RPBE//rev-vdW-DF2 run on the reaction Ir(cod)(Cp)* → Ir(cyclo[CCH2CH2CHCHCH2CH2CH])(Cp)* + H* on Ir(211), cod: 1,5-cyclooctadiene finished: activation barrier from the adsorbed reactant = 0.36 eV, energy of the transition state relative to the gas-phase reactant = 0.43 eV
PBE0-D3(BJ)/SMD//B3LYP-D4 with 12 explicit outer waters run on conversion of [Ge(OH)₄] to [Ge(C₂H₄NO₂)(OH)₃] in water with uptake of C₂H₅NO₂ and release of H₂O, ligand, in any protonation state: acetohydroxamate (remark: not checked against measurements, and ωB97M-V/SMD's mean absolute error on binding constants is 1.8 log units) finished: log10 of the equilibrium constant at 25 °C = 0.7
PBEsol ΔSCF on r²SCAN geometries run on HZO (Pc), nearest-neighbor V_O–Si_Hf pair, polar orthorhombic phase, Hf and Zr in alternate (001) planes, charge -2, on the O site with 2 Hf at 2.04 to 2.13 Å and 1 Zr at 2.17 Å, atom: O with 1 Si at 1.74 Å, 1 Hf at 2.08 Å and 1 Zr at 2.37 Å, 1.7 Å from the defect (remark: such values missed their lab check) finished: core-level O 1s binding-energy shift (relative to the same site in the perfect crystal) = 0.30 eV, core-level O 1s binding-energy shift (relative to the mean over O's sites in the perfect crystal) = 0.07 eV
CCSD(T)//ωB97X-D3(BJ) run on F⁻ + NbO₂⁺ ion-pair channel of gas-phase NbO₂F under electron impact (remark: not checked against measurements; some of this molecule's thresholds have a large triples correction) finished: thermochemical threshold energy at 0 K = 10.48 eV
RPBE run on face-centered cubic aluminum, Cu_Al center (remark: the same calculation in PBEsol missed its lab check) finished: relaxation volume = -5.9 Å³, slope of the formation energy with tensile biaxial strain in the (111) plane = 30 meV/%, slope of the formation energy with tensile strain under uniaxial stress along [100] = 8 meV/%
HSE06 ΔSCF run on Si₃N₄/GaN stack with interfaces on the polar GaN faces, N atom (bonded to 2 Si at 1.73 to 1.75 Å and 1 Ga at 1.94 Å; 3.1 Å from the defect's centre; 1.2 Å into the amorphous Si3N4 from the interface at the Ga face (0001) of GaN) at an N vacancy (charge -1; 1.4 Å into the GaN from the interface at the Ga face (0001) of GaN) in a stack (remark: atoms' shifts narrowly missed their lab check; one small model of the interface; includes this model's interface dipole) finished: core-level N 1s binding-energy shift (relative to the mean line inside the GaN without the defect) = -0.87 eV
DD-PBE0 on HSE06 geometries run on MgO (Fm-3m), vacancy of Mg next to interstitial H, charge +1, spin 1, about Cs symmetry (remark: HSE06, which gave the structure, may spread the hole too far) finished: net spin on all the H atoms = 0.00 electrons, net spin on all the Mg atoms = -0.03 electrons, net spin on all the O atoms = 2.04 electrons
r²SCAN run on a-In-Zn-O (cation ratio In:Zn = 5:1), O atom (of those within 4 Å) whose 1s level changes most at an O vacancy (charge 0) (remark: such values missed their lab check; a learned potential made the glass; most sites may ionize in a larger cell; some sites aren't minima in HSE06; some sites include a lasting rearrangement of the glass) finished: size of the quadrupole coupling C_Q of ¹⁷O (mean over 6 sites) = 3.90 MHz, size of the quadrupole coupling C_Q of ¹⁷O (lowest of 6 sites) = 0.65 MHz, size of the quadrupole coupling C_Q of ¹⁷O (highest of 6 sites) = 5.48 MHz, scatter (1σ) of the size of the quadrupole coupling C_Q of ¹⁷O (over 6 sites) = 1.82 MHz
PBEsol ΔSCF on r²SCAN geometries run on 4H-silicon carbide, nearest-neighbor Fᵢ–Cl_C pair, 4H polytype, charge +2, on the C site with 4 Si at 1.89 Å, atom: Cl with 4 Si at 2.13 to 2.51 Å and 1 F at 2.25 Å, part of the defect (remark: such values missed their lab check, which had only other elements) finished: core-level Cl 2p binding-energy shift (relative to Cl on C's site at charge +3) = -1.11 eV
B2GP-PLYP-D3(BJ)//ωB97X-D3(BJ) run on gaseous NCl, name: nitrogen monochloride (remark: not checked against measurements; the ion is at best metastable) finished: adiabatic electron affinity = 0.63 eV, anion vertical detachment energy = 0.80 eV
PBE0-D3(BJ) run on gas-phase reaction GeBr4 + HF → GeFBr3 + HBr finished: magnitude of the transition state's imaginary frequency = 322 cm-1, F-H distance in the transition state (breaking bond) = 1.100 Å, Ge-Br distance in the transition state (breaking bond) = 2.758 Å, Br-H distance in the transition state (forming bond) = 1.729 Å, Ge-F distance in the transition state (forming bond) = 1.964 Å
r²SCAN+rVV10//rev-vdW-DF2 run on reaction Ru(C2H5)Cp(CO)2* → Ru(C2H5)Cp(CO)* + CO* on Ru(0001) precovered with 3.1 C2H5 per nm², 1.59 nm² of surface per periodic cell (remark: the same calculation in rev-vdW-DF2 missed its lab check on clean surfaces' barriers; the barrier may be too high, as the path starts above the reactants' lowest state) finished: activation barrier from the adsorbed reactant = 0.63 eV, energy of the transition state relative to the gas-phase reactant = -2.62 eV, energy of the transition state less that on the clean surface, both relative to the gas = 0.55 eV
RPBE//rev-vdW-DF2 run on dissociation of adsorbed CH₃C(CH₃)NCCH into adsorbed CH₃C(CH₂)NCCH and H on the Co/Si-terminated CoSi(100) surface finished: activation barrier from the adsorbed reactant = 0.88 eV, energy of the transition state relative to the gas-phase reactant = -0.50 eV
ωB97M-V//ωB97X-D3(BJ) run on gas-phase DI process e⁻ + GeCl₃(OH) → 2e⁻ + GeCl₃⁺ + OH (remark: not checked against measurements) finished: thermochemical threshold energy at 0 K = 12.60 eV
rev-vdW-DF2//r²SCAN+rVV10 run on MeSO3H adsorbed on hydroxylated monoclinic HfO2(-111), with 2.3 terminal OH and 2.3 bridging OH per nm², coverage 0.76 per nm², reacted: split into CH3SO3 (on Hf) and H (on O), 1 O-H bond opened (remark: not checked against measurements; other products may be lower) finished: reactive adsorption energy from the gas (negative if exothermic) = -2.26 eV
RPBE//rev-vdW-DF2 run on reaction Si(CH3)(OC(CF3)(CHC(CF3)(O)))* → hfac* + SiCH3* on Cu(111), hfac: hexafluoroacetylacetonate (remark: not checked against measurements) finished: reaction energy (each species adsorbed separately) = -0.20 eV
PBEsol on r²SCAN+rVV10 geometries run on tetragonal (P4mm) BaTiO₃(001) sandwiched between RuO₂-terminated SrRuO₃(001) electrodes under short-circuit conditions, 17 cation planes thick, ending in BaO, cubic perovskite SrRuO3 strained to fit the film, abrupt single-domain model, with Sr in place of all the outermost cations at its top interface (remark: not checked against measurements) finished: energy difference between the polarities (polarized up minus down) = -0.02 J/m²
ωB97M-V/SMD//B3LYP-D4 with 12 explicit outer waters and a learned potential's vibrations run on aqueous conversion of [Ti(C4H5O4)(OH)3(H2O)] (octahedral, singlet, ligand bound by 2 carboxyl O, protonated at carboxyl O) to [Ti(C4H5O4)(OH)3(H2O)2] (octahedral, singlet, ligand bound by 1 carboxyl O, protonated at carboxyl O), balanced by liquid water; ligand, in any protonation state: succinate (remark: not checked against measurements; unsure by about 10 kJ/mol) finished: standard Gibbs energy change at 25 °C = 14.0 kJ/mol
RPBE//r²SCAN+rVV10 run on Si₀.₅Ge₀.₅(100)-(2×1):H surface (one H per dimer atom), reaction Si-H* + Zr(NMe2)4 → Si-Zr(NMe2)3* + HNMe2 (ligand exchange on a hydrogen-ended surface), cell cross-section 1.22 nm² parallel to the surface (remark: not checked against measurements; one random arrangement of the alloy) finished: adsorption energy before reaction (negative if bound) = 0.53 eV, reaction energy (from the separated reactants to the separated products) = 0.56 eV, reaction energy (from the separated reactants to the adsorbed products, before desorption) = 1.08 eV, desorption energy of the gaseous product = -0.51 eV
HSE06 on r²SCAN geometries run on amorphous InGaZnO₄ generated with a cooling rate of 3 K/ps, O atom (bonded to 1 In and 2 Ga; 3.81 Å from the defect) at interstitial H (charge -1; as a hydroxyl; nearest metals Ga at 2.4 Å, In at 2.7 Å, Ga at 2.7 Å, In at 2.9 Å and Ga at 3.2 Å) (remark: such values missed their lab check; a learned potential made the glass; it may ionize in a larger cell; metals trap two of the electrons, and in HSE06 such forms are almost never as stable as charge +1) finished: quadrupole coupling C_Q of ¹⁷O = 5.65 MHz
rev-vdW-DF2 run on substitutional defect W_S in an unsupported 2H-MoS₂ sheet one monolayer thick (remark: a lower bound, as the guest's own compounds aren't counted; not checked against measurements) finished: formation energy when neutral (Mo-rich, with W from bcc W) = 5.10 eV, formation energy when neutral (S-rich, with W from bcc W) = 6.44 eV
ωB97M-V//ωB97X-D3(BJ) run on gas-phase dissociation Al(nPr)Cl⁻ → AlCl⁻ + nPr (remark: not checked against measurements) finished: dissociation energy at 0 K = 2.72 eV
r²SCAN-D4//ωB97X-D3(BJ) run on gas-phase dissociative ionization e⁻ + Sn(CH2tBu)Cl3 → SnCl3⁺ + CH2tBu + 2 e⁻ (remark: not checked against measurements) finished: thermochemical threshold energy at 0 K = 11.35 eV
r²SCAN with half a core hole run on a-InGaZnO (In:Ga:Zn = 3:1:1), O atom (neighbours Zn at 1.98 Å (which has 5 O), Zn at 2.05 Å (5 O), In at 2.08 Å (5 O), In at 2.46 Å (6 O)), non-defective cell, melt-quench realization 1, spectrum broadened by 1 eV, photon energies calibrated using the experimental ZnO peak (remark: such values missed their lab check; a learned potential made the glass) finished: onset of the O K-edge absorption (where the cross-section reaches 0.25 Mb) = 531.39 eV, centroid of the O K-edge absorption (over 528 to 548 eV) = 538.42 eV, peak energy of the O K-edge absorption (1st of 3 peaks) = 535.4 eV, peak energy of the O K-edge absorption (2nd of 3 peaks) = 538.1 eV, peak energy of the O K-edge absorption (3rd of 3 peaks) = 545.7 eV